We ran SevenNet-l3i5 (machine-learned potential) on monoclinic Sc2TaNbO8 (#5) and found that its formation energy is -3.05 eV per atom.
When Ba3Zr2SnO9 (Pmm2) (on the lattice of Ba3Ti2SnO9) is calculated with DFT-PBE, the mean electron effective mass is 0.47 electron masses.
When fluorite-type Al2Cu (at a pressure of 5 GPa) is calculated with PBE+D3, the lowest optical phonon at the zone centre (negative if imaginary) is 290.1 cm⁻¹.
When hexagonal Mg7Li (#187) (biaxial ε_∥ = -0.5%, (0001) plane) is calculated with PBE+D4, the density of states within about 0.2 eV of the Fermi level is 0.389 states/eV per atom, the energy relative to the unstrained cell is 0.303 meV/atom and the mean in-plane stress, positive in tension is -0.415 GPa.
When hexagonal HfMoN2 (#187) is calculated with DFT (LDA), the formation energy is -1.27 eV per atom.
When 15R-silicon carbide (biaxial ε_∥ = -1.2%, (0001) plane) is calculated with DFT-PBEsol, the lattice constant a is 3.043 Å, the lattice constant c is 37.89 Å, the density is 3.286 g/cm³, the mean distance to the nearest neighbour is 1.869 Å, the shortest distance from C to its first shell of neighbours is 1.868 Å and the longest distance from C to its first shell of neighbours is 1.892 Å. In experiments on unstrained SiC (15R, R3m), a = 3.07 Å (298 K) and the density is 3.21 g/cm³.
When ZnSiO3 (R32) is calculated with vdW-DF-cx (remark: doubtful: it includes the strain energy of another functional's geometry), the formation energy is -2.19 eV per atom. Experimentally, ZnSiO3 (phase not stated) has a formation enthalpy of -294.6 kcal/mol (298 K).
When Zr2CN (P4/mmm) (-2.4% biaxial strain in the (001) plane) is calculated with SevenNet-l3i5 (machine-learned potential), the volume is 12.3 Å³ per atom.
We ran DFT-r2SCAN on Ba2BiTaO6 (P4/mmm) and found that its density of states within about 0.2 eV of the Fermi level is 0.087 states/eV per atom.
When orthorhombic TaNbRu2Co2 (#44) is calculated with DFT-PBEsol, the formation energy is -0.14 eV per atom.
When calcite-type scandium borate (biaxial ε_∥ = +3.6%, (0001) plane) is calculated with DFT-PBE, the computed smallest direct gap is 3.928 eV.
When Ga2AlInAsBi3 (Cm) is calculated with DFT-PBEsol, the lattice constant a is 14.76 Å, the lattice constant b is 4.406 Å, the lattice constant c is 7.678 Å, the density is 6.638 g/cm³, the mean distance to the nearest neighbour is 2.630 Å and the β of the conventional cell is 99.89 °.